Computed values

| crystal | symmetry | case | theory | remark | result |
|---|---|---|---|---|---|
| Ti3WPd2 | Cmmm | at 1.5 GPa | EAM (force field) | doubtful: it relaxed to a cell whose proportions differ from the given one's by over 8% | lowest zone-center optical phonon frequency (negative if imaginary) 38.62 cm^-1 |
| cesium sodium magnesium antimonide (CsNaMg₂Sb₂) | P3̄m1, no. 164 | cell parameters taken from CsNaCd₂Sb₂ | hybrid DFT (HSE06) | - | lowest zone-center optical phonon frequency (negative if imaginary) 39.84 cm^-1 |
| indium aluminum phosphide (InAl₂P₃) | Imm2, no. 44 | 1 GPa | DFT (PBEsol) | - | lowest zone-center optical phonon frequency (negative if imaginary) 86.96 cm^-1; directionally averaged lattice thermal conductivity κL at 300 K 28.79 W m⁻¹ K⁻¹; average lattice thermal conductivity of the isotopically pure crystal at 300 K 28.85 W m⁻¹ K⁻¹ |
| Ge3Si2 | R-3m | - | GFN1-xTB (tight binding) | - | lowest zone-center optical phonon frequency (negative if imaginary) 43.51 cm^-1 |
| TlLi₂AsO₄ | I4̄2m, no. 121 | - | MACE-MPA-0 (machine-learned potential) | - | lowest zone-center optical phonon frequency (negative if imaginary) 76.75 cm^-1 |
| wolframite-type gallium tantalate | - | - | MACE-MPA-0+D3(BJ) (machine-learned potential) | - | lowest zone-center optical phonon frequency (negative if imaginary) 110.6 cm^-1 |
| W₂SSe₃ | P1̄, no. 2 | - | rVV10 | - | lowest zone-center optical phonon frequency (negative if imaginary) 97.71 cm^-1 |
| niobium silver carbide (Nb₂AgC) | P6₃/mmc, no. 194 | - | DFT (r2SCAN) | - | lowest zone-center optical phonon frequency (negative if imaginary) 36.53 cm^-1 |